DFT results

| formula | symmetry | case | theory | remark | result |
|---|---|---|---|---|---|
| O2Si | - | Si knock-on, α-quartz type, PKA coordinated by 4 O, 180-atom supercell, 0 K, recoil direction [0.5 0.5 -1 -0.51], 36° from the direction to a bonded neighbor, impact parameter 0.7 Å with the O atom 3.4 Å ahead, PKA energy 39.1 eV, single trajectory | r²SCAN molecular dynamics | - | recoil atom kinetic energy after 3.43 fs 30.26 eV; recoil atom kinetic energy after 4.85 fs 23.94 eV; recoil atom kinetic energy after 7.2 fs 18.63 eV; recoil atom kinetic energy after 10.96 fs 14.77 eV; recoil atom kinetic energy after 16.38 fs 10.50 eV; recoil atom kinetic energy after 24.28 fs 4.76 eV |
| Hacac adsorbed on Si-terminated IrSi(011) (axes b < a < c) | - | Hacac: acetylacetone (enol) | detailed balance with unit sticking on r²SCAN+rVV10//rev-vdW-DF2 | the same calculation in rev-vdW-DF2 missed its lab check on binding energies | common logarithm of the desorption rate coefficient k_des in s⁻¹ at 200 °C -2.9; common logarithm of the desorption rate coefficient k_des in s⁻¹ at 300 °C 0.9; common logarithm of the desorption rate coefficient k_des in s⁻¹ at 400 °C 3.6 |
| amorphous Si3N4 with surface densities of 4.3 NH2 and 4.3 NH per nm² | - | reaction [C2H3O2]* + MoOF4 → F* + [C2H3O2]MoOF3 at a full inhibitor layer of acetic acid (bound by AcOH + NH2* → C2H3O2* + NH3; 4.3 per nm²), 1.16 nm² slab cell, gas phase at 10 Pa | transition-state theory on rev-vdW-DF2//r²SCAN+rVV10 | not checked against measurements; a higher saddle may lie on the way; an unconfirmed saddle; its edge-sharing tetrahedra may be unusually reactive; one patch of a glass that a learned potential made; the slab has a lower form; with estimated vibrations | common logarithm of the forward reaction rate coefficient (per second, from the adsorbed state) at 400 °C -0.5 |
| an intermediate of the gas-phase ligand exchange Co(tmeda)Cl2 + BH3 → CoH(tmeda)Cl + BH2Cl | - | quartet, with both the old and the new bonds; tmeda: tetramethylethylenediamine | ωB97X-D3(BJ) | - | length of the Co–Cl bond that is cleaved in the reaction 2.33 Å; Co-Cl MBO (bond broken on reaction) 0.56; length of the B–H bond that is cleaved in the reaction 1.25 Å; B-H MBO (bond broken on reaction) 0.72; Co-H bond distance (bond that forms during the reaction) 1.88 Å; Mayer bond order of the new Co–H bond made by the reaction 0.23 |
| interstitial hydrogen in amorphous indium zinc oxide (In:Zn = 1:1) | - | averaged across samples | HISS | a learned potential made the glass; not checked against measurements | (+1/-1) CTL below the CBM (minimum-energy site for each charge, hydridic H only at -1) -0.78 eV |
| tetragonal (P42/nmc) ZrO2 co-doped with 6.25 at.% Ga and 6.25 at.% V (cation basis) | - | unstressed, disorder represented by a single Zr28Ga2V2O64 quasirandom cell | DFT (LDA) | not checked against measurements; the tetragonal cell is distorted, and is tetragonal only on average | short lattice constant of the pseudocubic cell 5.025 Å; intermediate pseudo-cubic cell parameter 5.040 Å; longest cell edge in the pseudocubic setting 5.143 Å |
| polar o-phase (Pca21) HfO2 (001) layer between two grounded Co-terminated CoSi2 (001) contacts | - | idealized single-domain stack with sharp interfaces, film of 8 cation planes, its in-plane lattice imposed on CoSi2 (CaF2 prototype), polarization taken as the change from cubic fluorite | r²SCAN+rVV10 | not checked against measurements; the electrode is strained by up to 5.6% | internal electric field along the film normal (positive along the polarization) 7.2 MV/cm |
| the gas-phase protolysis MoCp(CO)2(NO) + HI → MoI(CO)2(NO) + CpH | - | - | r²SCAN-D4//ωB97X-D3(BJ) | the same calculation in ωB97M-V missed its lab check on transition metals' reaction enthalpies | enthalpy of reaction at 298 K 85.9 kJ mol⁻¹ |
| Co at the coincidence interface of Cu(111) with C-terminated 3C-SiC(-1-1-1) | - | one solute atom per 0.72 nm², matched at 13:9 surface cells, rotated by 13.9°, SiC strained by -1.4% and -1.4% | DFT-PBEsol | the same calculation in r2SCAN missed its lab check; an idealized interface, with no sites tried inside the SiC | Rice-Wang embrittlement energy per solute atom, signed negative for embrittlers and positive for cohesion enhancers, solute ending up on the Cu fracture surface 0.20 eV |
| reaction Ru(acac)3* → Ru(acac)2* + acac* on Ru(0001) precovered with 0.6 acac per nm² | - | 1.59 nm² cell, acac: acetylacetonate | RPBE//rev-vdW-DF2 | the barrier may be too high, as the path starts above the reactants' lowest state; any barrier to entering the layer is left out; DFT didn't follow the whole path | transition-state level on the energy profile, with the gas-phase reactant as zero 1.72 eV |
| an adatom of Au on free-standing monolayer 1T-ZrS2 | - | - | DFT-HSE06 | depends on the cell's size; not checked against measurements | binding energy of the free neutral atom to the sheet (positive if bound) 0.93 eV |
| TiN(111), with a full layer of NH in the places of the next N | - | Cl atom (in Cl3Ti; bonded to Ti; accepting an H bond from N; Cl-Ti 2.43 Å) of the adsorbed product of the step N-H* + TiCl4 → N-TiCl3* + HCl, coverage 1.08 per nm² | RPBE ΔSCF on r²SCAN+rVV10 geometries | its lab check passed, but had no case like this; an idealized termination; the product may have lower forms | binding energy of the Cl 2p3/2 photoemission line (zero at the Fermi level, calibrated using one measured line) 197.50 eV |
| gas-phase dissociative ionization e⁻ + HfCl4(PMe3) → HfCl4 + PMe3⁺ + 2 e⁻ | - | - | r²SCAN-D4//ωB97X-D3(BJ) | not checked against measurements | thermodynamic threshold (T = 0 K) 8.55 eV |
| monoclinic Ga2O3 | - | C substituting for O, 3-fold Ga-coordinated O site, mean distance 1.91 Å, total magnetic moment 1 μB for q = +3 and 0 μB for q = +2, metastable configuration for q = +3 | DFT-HSE06 | it has rearranged away from the named sites; one charge is never the lowest (negative U); such energies were too low in their lab check | vertical transition energy for radiative electron capture, initial charge state +3 1.10 eV; vertical optical transition energy for electron ionization at q = +2 3.88 eV |
| periodic bulk crystal of ScF3 | Pm-3m | etch reaction ScF3(s) + 2 HCl(g) → ScFCl2(g) + 2 HF(g) | r²SCAN+rVV10 | - | overall energy of reaction per atom etched 4.00 eV |
| dissociative electron ionisation of an isolated SiOCl(OH) molecule into SiCl(OH)⁺, atomic oxygen and 2 outgoing electrons | - | - | CCSD(T)//ωB97X-D3(BJ) | not checked against measurements | thermodynamic threshold (T = 0 K) 14.98 eV |
| ligand dissociation Ir(CH3NC(CH3)NCH2)* → Ir* + CH3NC(CH3)NCH2* on the mixed Al/Ir-terminated (110) face of IrAl | - | - | rev-vdW-DF2 | this method puts whole depositions too far uphill | ΔE_rxn (species adsorbed separately) 0.05 eV |
| β-Ga2O3 (C2/m) containing Mo_Ga defects at 6.3×10²⁰ cm⁻³ (1.67% of all Ga sites) | - | charge-neutral periodic doping, site bonded to 6 oxygen atoms, cell fixed to the undoped r2SCAN lattice, no spin-orbit interaction | TASK on r²SCAN geometries | not checked against measurements | CB group velocity divided by that of the pristine host, corrected for supercell folding and taken at the level one electron per impurity atom would reach 0.99; unfolded CB spectral weight at E_F assuming 1 e⁻ per dopant 98 %; contribution of molybdenum orbitals to the conduction band at the hypothetical Fermi surface for one electron per dopant 0.3 %; CB weight on replaced host atom (undoped, at E_F for n = N_dopant) 0.9 % |
| orthorhombic Ni2SeTaTe | Pnma, no. 62 | after r2SCAN structural relaxation, unit cell with b < a < c | r²SCAN + Boltzmann transport with a constant relaxation time | this method missed its lab check on Hall coefficients for a constant mean free path; without dispersion, so weakly bound layers or chains may lie too far apart; a component's sign depends on the scattering that is assumed; so anisotropic that a polycrystal's value can lie far from the mean; numerically unsure, as it hardly conducts in one direction | ordinary R_H at 295 K (H ∥ a, low-field limit, negative if electron-like) -1.92 ×10⁻¹⁰ m³/C; ordinary R_H at 295 K (H ∥ b, low-field limit, negative if electron-like) 0.260 ×10⁻¹⁰ m³/C; ordinary Hall resistivity per unit field ρ_H/B at 295 K for weak B along c (negative for electron-like conduction) 6.17 ×10⁻¹⁰ m³/C; ordinary Hall effect (OHE) coefficient averaged over orientations at 295 K (weak field, negative for electrons) 1.51 ×10⁻¹⁰ m³/C |
| gas-phase reaction cyclo[CH2CH2CH2CH2CH2] → cyclo[CH2CH2CH2CHCH] + H2 | - | - | r²SCAN-D4//PBE0-D3(BJ) | the same calculation in ωB97M-V missed its lab check on main-group barriers | activation enthalpy at 298 K (one step) 463.2 kJ mol⁻¹ |
| Mo(110)/a-Al2O3/Mo(110) | - | model's only Mo atom bonded to nine Mo and two O in the electrode in a stack | PBEsol on r²SCAN geometries | atoms' shifts narrowly missed their lab check; one small model of the interface; the stack has a lower, rebuilt form | Mo 3d initial-state BE shift from the mean line within the electrode 0.17 eV |
| gas-phase DEA pathway of Ru(CO)3(PH3) with Ru(CO)2(PH3)⁻ as the ionic fragment and CO as the neutral fragment | - | - | r²SCAN-D4//ωB97X-D3(BJ) | not checked against measurements | thermodynamic threshold (T = 0 K) 0.57 eV |
| rock-salt CHf | - | - | PBEsol + Boltzmann transport with electron-phonon scattering | the same calculation in r2SCAN missed its lab check on Hall coefficients for a constant mean free path | ordinary R_H (295 K, B → 0) 3.22 ×10⁻¹⁰ m³/C; μ_Hall (T = 295 K, e-ph scattering only) 25 cm²/(V s) |
| Ge substituting for In in free-standing monolayer InSe | - | - | DFT-HSE06 | such sites, shapes and spins missed their lab check | total spin moment, charge state +1 0.0 μB; minimum Ge–Se distance for defect charge +1 2.43 Å; Bader charge of the Ge atom in charge state +1 0.65 e; total spin moment, charge state 0 1 μB; minimum Ge–Se distance for defect charge 0 2.54 Å; Bader charge of the Ge atom in charge state 0 0.58 e |